Calculated properties

Formula  Symmetry  Method  Electrons per atom (filled shells, O 2p)  Band centre from the Fermi level (filled shells, O 2p) [eV]
Ba2CoIr3O12  C2/m  r²SCAN+U  4.9  -3.64